Calculated properties

With r²SCAN, we obtain for Y9Co8Ga7 [Pm, #6] a bulk modulus K of 75 GPa.